We ran MACE-MPA-0 (machine-learned potential) on a (100)-oriented tetragonal In₂Rh₂Sn surface in P4/mbm, no. 127 (slab thickness = 10.6 Å) and found that its γ_surf is 0.81 J/m^2. When the (100) surface of Co2N in Pnnm (6.3 Å film) is calculated with hybrid DFT (HSE06) (remark: doubtful: it includes the strain energy of another functional's geometry), the γ_surf is 2.06 J/m^2. We ran r2SCAN+rVV10 on a (112̄0)-oriented trigonal Al₂Hf₂Ni₃Pd surface in P3m1, no. 156 (slab thickness = 6.1 Å) and found that its γ_surf is 2.41 J/m^2. When a (110)-oriented tetragonal Al₃CuFe₂ surface in P4/mmm, no. 123 (slab thickness = 6.1 Å) is calculated with DFT (r2SCAN), the γ_surf is 1.56 J/m^2. We ran DFT (LDA) on a (110)-oriented orthorhombic CdHg₂Te₃ surface in F222, no. 22 (slab thickness = 9.0 Å) (remark: doubtful: it includes the strain energy of another functional's geometry) and found that its γ_surf is 0.27 J/m^2. We ran AM05 on a (101)-oriented tetragonal Ge₂Y₃ surface in P4/mbm, no. 127 (slab thickness = 3.7 Å) (remark: doubtful: it includes the strain energy of another functional's geometry) and found that its γ_surf is 1.55 J/m^2. We ran PET-MAD-S 1.6 (machine-learned potential) on a (001)-oriented orthorhombic Pd₄Pt₅ surface in Immm, no. 71 (slab thickness = 11.7 Å) and found that its γ_surf is 1.93 J/m^2. We ran MACE-MPA-0 (machine-learned potential) on a (110)-oriented orthorhombic CHf₂Ni surface in Cmcm, no. 63 (slab thickness = 16.4 Å) and found that its γ_surf is 2.27 J/m^2.